First-principles data

Compound & Symmetry & System & Method & Remark & Result \\
\hline
Cu2GeHgSTe3 & Cm, No. 8 & (0 1 0) surface plane & DFT-r2SCAN & on (010), next to Cu & ΔE‡_diss from H2(g) (r²SCAN) 0.771 eV; ETS for H2 dissociation in r2SCAN 0.77 eV \\
BLuPt2 & P6222, No. 180 & - & RPBE & - & DFT-RPBE adsorption energy E_ads of S -2.304 eV \\
CaF6Te & Fm-3m, No. 225 & - & r²SCAN+rVV10 & - & bulk elastic modulus 59 GPa \\
PrNiSb & P63/mmc & - & DFT-r2SCAN & - & rigidity modulus 40 GPa; Young's modulus 104 GPa \\
Bi5Hg2In & Cm, No. 8 & - & r²SCAN+rVV10 & - & volume per atom 30.1 Å3/atom \\
ordered InAs0.25P0.75 & P-43m, No. 215 & - & r²SCAN+rVV10 & - & magnetic moment per atom 0.00 Bohr magnetons per atom \\
Cs2PdS8 & I41/acd, No. 142 & - & r²SCAN+rVV10 & - & volumetric mass density 3.40 g/cc; cohesive energy (E_coh) 3.34 eV/atom \\
NiSr2 & C2/m, No. 12 & - & DFT-r2SCAN & the magnetic order is undecided & magnetic moment per atom 0.08 Bohr magnetons per atom \\
Hf2Zn3Al & Pmm2 & - & DFT-r2SCAN & - & magnetic moment per atom 0.00 Bohr magnetons per atom \\
Ba4Pd & P2/m & (001) surface & DFT-r2SCAN & - & electron work function 2.32 eV \\
tetragonal O4SrW & - & - & DFT-HSE06 & - & calculated minimum direct energy gap 6.06 eV \\
CaC2O4 & Pmna & - & DFT-r2SCAN & - & high-frequency dielectric constant ε∞ (r2SCAN) 2.22 \\
GeHg2Te4 & I-42m, No. 121 & - & r²SCAN+rVV10 & - & volumetric mass density 6.87 g/cc; formation energy ΔEcp relative to the most competing phases 24 meV/atom; cohesive energy (E_coh) 2.33 eV/atom \\
CsPrSe2 & R-3m, No. 166 & interstitial Al (Al_{i}) & the study of a defect in HSE06 (with r²SCAN+rVV10's lattice and size correction) & 4f levels left out & EC − ED (HSE06) 0.20 eV; deepest defect energy level above the VBM or below the CBM, whichever is closer (DFT-HSE06) 0.77 eV \\
Cl4MgRb2 & I4/mmm, No. 139 & - & EOM-CCSD & - & F-centre mean absorption energy ⟨E_abs⟩ (EOM-CCSD) 2.88 eV; F-centre transition energy (lowest band component, EOM-CCSD) 2.638 eV; energy splitting ΔE of the F center's optical absorption band in EOM-CCSD 0.37 eV \\
AlSiTe3 & P-31m, No. 162 & - & derived from a search for surface states (r²SCAN) & - & surface band gap as a percentage of the bulk gap at the semi-local level 100 % \\
GeNiY & Pnma, No. 62 & - & DFT-r2SCAN & - & mean formation energy of a set of vacancies 1.90 eV \\
HfNi2Al5 & I4/mmm & (114) surface, no spin & DFT-r2SCAN & - & electron work function 4.53 eV \\
La2Pt4ZnSi3 & P-4m2 & (112) surface & DFT-r2SCAN & on (112), S next to La and Pt, H to La, Pt and Zn & final-state energy for H2S dissociation onto adjacent sites (r2SCAN) -1.49 eV \\
Ca5P8 & C2/m & (131) surface & DFT-r2SCAN & - & E_surf 0.64 J/m^2 \\
IrO6Sc2 & P321, No. 150 & (0001) surface plane & DFT-r2SCAN & may be polar & E_surf 1.35 J/m^2 \\
AlCd2CuTe4 & I-42m, No. 121 & neutral Te monovacancy (V_{Te}), Te-rich & r²SCAN+rVV10 & - & formation energy E_f 2.84 eV \\
InTi2W & Fm-3m, No. 225 & - & DFT-r2SCAN & - & calculated electronic band gap 0.00 eV \\
Hg2Cd3SeS4 & I-4m2 & (001) surface & r²SCAN+rVV10 & may be polar & E_surf 1.37 J/m^2 \\
low-temperature monoclinic BaBiO3 & P21/c & (010) surface & DFT-r2SCAN & - & E_surf 0.71 J/m^2 \\
O4SiTi & F-43m, No. 216 & (1 0 0) surface plane & r²SCAN+rVV10 & from the mean of two faces 0.4 eV apart & χ (semilocal DFT) 3.36 eV; VBM depth below vacuum (semi-local functional) 7.95 eV \\
MgO & Fm-3m, No. 225 & - & an optimally tuned hybrid (PBE-based) & - & calculated band gap indirectness (E_dir − Eg) from the optimally tuned hybrid 0.00 eV; tuned fraction of short-range exact exchange 34.3 %; spatial spread of the Wannier orbital on which the hybrid functional is tuned 0.88 Å² \\
DyMnOs & Imma, No. 74 & (0 0 1) surface plane & DFT-r2SCAN & - & E_surf 1.79 J/m^2 \\
AsAu3Sr2 & Fmmm, No. 69 & - & DFT-r2SCAN & - & heat of formation -0.90 eV/atom \\
Ba3MoO6 & P21/c & - & DFT-HSE06 & - & calculated minimum direct energy gap 3.65 eV \\
N3SnTi4 & P63/mmc, No. 194 & - & DFT-r2SCAN & - & heat of formation -1.55 eV/atom \\
wolframite-type MgMoO4 & - & (1 1 -1) surface plane & r²SCAN+U & - & E_surf 0.76 J/m^2 \\